DFT results

We ran DFT (PBEsol) on β-silicon nitride [P6_3/m, no. 176] (+3% (11-20) biaxial strain) and found that its unit-cell edge length c is 2.998 angstrom, its D_calc is 3.062 g/cm3, its average nearest-neighbor distance is 1.750 angstrom, its minimum distance from Si to its nearest neighbors is 1.743 angstrom, its first-shell Si bond distance (max.) is 1.782 angstrom and its lattice strain Δd/d0 of the (11-20) planes is -2.221 %. Experimentally, unstrained Si3N4 (P63/m) has a density of 3.2 g/cm³ (ceramic, hot-pressed, >95% Si3N4). Experimentally, unstrained Si3N4 (β (hP14), P63/m) has a = 7.608, c = 2.911 Å.
When Hf2TiSe4Te2 [P3m1, no. 156] (biaxially strained by +2.4% in the (0001) plane, cell otherwise fixed) is calculated with r²SCAN+D3(BJ) (remark: doubtful), the density of states within about 0.2 eV of the Fermi energy is 0.098 states/eV per atom.
When InGaPAs [P-4m2, no. 115] (-0.75% (001) biaxial strain) is calculated with DFT-LDA (remark: without LO-TO splitting), the highest phonon wavenumber at q = 0 (without LO–TO splitting) is 354 cm-1.
When ordered Ga0.5Sc0.5N [P3m1, no. 156] (cell parameters taken from GaAlN2) is calculated with DFT (PBEsol), the lowest optical phonon frequency at Γ (imaginary shown as negative) is 113.0 cm-1, the relative permittivity εr (electronic contribution, averaged over directions) is 6.390, the mean long-wavelength refractive index is 2.528 and the extraordinary minus ordinary refractive index is -0.022.
We ran DFT (PBEsol) on Cd2HfTiO6 [R3, no. 146] (-1% (0001) biaxial strain) and found that its lattice strain Δd/d0 of the (0001) planes is 1.176 %.
We ran RPBE on GeSi2O6 [C2] (-2.4% biaxial strain in the (001) plane, other dimensions held) and found that its calculated minimum direct energy gap is 5.199 eV.
When cadmium pyroborate [P-1, no. 2] is calculated with DFT (PBEsol), the electron effective mass is 0.43 m₀.
We ran DFT (PBEsol) on a sheet of TaVNb2S8 (remark: doubtful) and found that its spin polarization around the Fermi energy is 29.67 %.
When a two-dimensional (2D) nanosheet of HfSn3S4Se4 is calculated with HSE06@PBE, the calculated minimum direct energy gap is 1.571 eV.
When AuIn2Sb2 [P-1, no. 2] (biaxially strained by +1.5% in the (001) plane, cell otherwise fixed) is calculated with DFT (PBEsol), the density of states within about 0.2 eV of the Fermi energy is 0.409 states/eV per atom, the energy relative to the unstrained structure is 5.036 meV atom⁻¹ and the average in-plane stress (tensile positive) is 2.037 GPa.
When MgZnGaAl3O8 [R3m] (+1.6% biaxial strain in the (0001) plane) is calculated with GLLB-SC, the calculated band gap is 6.41 eV.
We ran PBE+D3(BJ) on epsilon-indium monoselenide and found that its Hill-averaged shear modulus GH is 15.55 GPa, its Hill Young's modulus EH is 39.42 GPa, its relative energy E_rel (reference: P63/mmc structure) is -1.62 meV atom⁻¹ and its Poisson's ratio (Hill) is 0.268.
We ran DFT (PBEsol) on C15 RbBi2 (biaxially strained by +2% in the (001) plane, cell otherwise fixed) (remark: doubtful: the k-mesh, or the interpolation on it, may be too coarse) and found that its density of states within about 0.2 eV of the Fermi energy is 0.666 states/eV per atom.
When NaTiO2 [R3m, no. 160] is calculated with DFT-LDA, the density of states within about 0.2 eV of the Fermi energy is 0.481 states/eV per atom and the average Fermi velocity is 3.227 10⁵ m/s.
When β1-Cu3Al [Fm-3m, no. 225] is calculated with DFT-LDA, the density of states within about 0.2 eV of the Fermi energy is 0.257 states/eV per atom and the average Fermi velocity is 12.03 10⁵ m/s.
When HfGeSi2O8 [C2/m, no. 12] is calculated with DFT (PBE), the E_form is -2.43 eV per atom.
When Ag5NiSn2 [Pmm2, no. 25] (applied [001]–[010] shear of +2.25%) is calculated with DFT (PBEsol), the density of states within about 0.2 eV of the Fermi energy is 0.345 states/eV per atom, the energy relative to the unstrained structure is 0.541 meV atom⁻¹ and the shear component of the stress tensor is 0.492 GPa.
When ScTaO4 [Cmc21] is calculated with DFT (PBE) (remark: doubtful: it includes the strain energy of another functional's geometry), the E_form is -3.04 eV per atom.
We ran rSCAN on L12-ordered CuAu3 (remark: doubtful: it includes the strain energy of another functional's geometry) and found that its E_form is 0.00 eV per atom. Measurements on CuAu3 (phase not stated) find a formation enthalpy of -0.0417 eV/atom (298 K).
We ran DFT (PBEsol) on InGa3O6 [R3] (+2.4% biaxial strain in the (0001) plane) and found that its a is 5.259 angstrom, its unit-cell edge length c is 13.44 angstrom, its D_calc is 6.500 g/cm3, its average nearest-neighbor distance is 1.980 angstrom, its minimum distance from Ga to its nearest neighbors is 1.953 angstrom and its first-shell Ga bond distance (max.) is 2.128 angstrom.
We ran WC on GeSiS4 [I-4] (+3.6% uniaxial strain along [110], other dimensions held) and found that its electron effective mass is 0.71 m₀.
We ran HSE06 hybrid DFT on a two-dimensional (2D) nanosheet of Bi2As2SeS3Te2 (remark: doubtful) and found that its E_vac − E_VBM is 6.14 eV.
We ran DFT (PBE) on Pb2ZrSnO6 [I4mm, no. 107] and found that its E_form is -1.95 eV per atom.
We ran SCAN on Au3Ag2In2Sb3 [Pm, no. 6] and found that its density of states within about 0.2 eV of the Fermi energy is 0.317 states/eV per atom.